DFT results

One impact of a neutral 50 eV Ar atom on amorphous SiO2 with 1.4 free OH per nm² (incident at 75° from the normal, on a line that passes 1.09 Å from O 0.7 Å below the top and 0.87 Å from Si 1.7 Å below the top, slab at 0 K, depths below the host's highest atom, negative above it) was studied in r²SCAN molecular dynamics (remark: the total energy wasn't well conserved; one trajectory, not a mean; a learned potential made the glass), where its change in potential energy ΔU at t = 179.8 fs equals 16.66 eV and its change in potential energy ΔU at t = 341.8 fs equals 9.73 eV.